Calculated properties

Task: estimate the DFT (r2SCAN) result for Pd<sub>12</sub>AuIn<sub>3</sub> (P4/mmm, tetragonal).
Answer: reflectivity R(λ = 589 nm) 61.06 %, index of refraction at 589 nm 2.381, absorption index k at 589 nm 3.609, index of refraction at 193 nm 1.228 and absorption index k at 193 nm 1.445

Q: What does HSE06+D3(BJ) give for C<sub>14</sub>H<sub>8</sub>AgP<sub>6</sub>O<sub>2</sub> (P-1, triclinic) (3 GPa)?
A: The electronic density of states near the Fermi level (within about 0.4 eV) is 0.080 states/eV per atom.

Task: estimate the r2SCAN+D3(BJ) result for C<sub>10</sub>H<sub>8</sub>Br<sub>2</sub>Cl<sub>2</sub>N<sub>2</sub>Pt (P-1, triclinic).
Answer: lattice parameter a 3.939 Å, b-axis length 8.304 Å, lattice parameter c 10.13 Å, ρ<sub>calc</sub> 3.012 g/cc and average distance from each atom to its closest neighbor 1.327 Å

Q: What does vdW-DF-cx give for InCuGaF<sub>6</sub> (P312, trigonal) (remark: doubtful: it includes the strain energy of another functional's geometry)?
A: The enthalpy of formation is -2.02 eV atom⁻¹.

Q: What does optB88-vdW give for anatase-type SnO<sub>2</sub> (I4<sub>1</sub>/amd, tetragonal) (at the lattice parameters of ZrO<sub>2</sub>)?
A: The conduction-band effective mass is 0.16 m₀.
In the lab, unstrained SnO2 (P42/mnm) shows an electron mass of 0.3 m_e (density-of-states).

Task: estimate the hybrid DFT (HSE06) result for Ag2CdSiTe4 (I-42m).
Answer: calculated energy gap 1.07 eV

Q: What does DFT (r2SCAN) give for BaSiO<sub>3</sub> (P2<sub>1</sub>2<sub>1</sub>2<sub>1</sub>, orthorhombic) ((001) in-plane biaxial strain of +2.4%)?
A: The strong-absorption onset (α = 10 μm⁻¹) is 6.398 eV, the reflectivity R(λ = 589 nm) is 6.906 %, the index of refraction at 589 nm is 1.713, the absorption index k at 589 nm is 0.000, the index of refraction at 193 nm is 2.155 and the absorption index k at 193 nm is 0.158.
When unstrained BaSiO3 (P212121) is measured, the refractive index is 1.67.

Q: What does DFT (LDA) give for Ta<sub>3</sub>Cr<sub>3</sub>Ge<sub>2</sub> (R32, rhombohedral)?
A: The electronic density of states near the Fermi level (within about 0.2 eV) is 0.536 states/eV per atom.

Q: What does PET-OMat-S (machine-learned potential) give for Co4MgIn3 (P4/mmm)?
A: The B<sub>0</sub> is 113 GPa.

Q: What does hybrid DFT (HSE06) give for KNbO<sub>3</sub> (Pm-3m, cubic) (4 GPa)?
A: The conduction-band effective mass is 0.40 m₀.

Task: estimate the DFT (r2SCAN) result for Al4IrNiLu2 (Amm2) ((010) biaxial strain, ε = -1.5%).
Answer: volume 17.2 Å3/atom

Task: estimate the PBEsol+DMFT result for CoGe (P6<sub>3</sub>/mmc, hexagonal).
Answer: long-time d-shell moment in the paramagnet (maximum over sites) 0.111 μB, maximum instantaneous local moment of a d shell 1.367 μB and quasi-particle mass in units of the bare band mass 1.307

Q: What does DFT (LDA) give for rhodochrosite (manganous carbonate) (uniaxial strain ε = +2% along [0001]) (remark: doubtful)?
A: The reciprocal of the direction-averaged inverse hole effective mass is 3.040 m₀.

Q: What does PET-OMat-S (machine-learned potential) give for Ce<sub>3</sub>FeSn (Pm-3m, cubic)?
A: The B<sub>0</sub> is 61 GPa.

Q: What does hybrid DFT (HSE06) give for BaSrIn4O8 (P-31m)?
A: The calculated lowest direct bandgap is 2.777 eV.

Task: estimate the DFT (r2SCAN) result for Hf2Ti2BiSb (I4mm).
Answer: lattice parameter a 3.987 Å, lattice parameter c 15.62 Å, ρ<sub>calc</sub> 10.48 g/cc and average distance from each atom to its closest neighbor 2.862 Å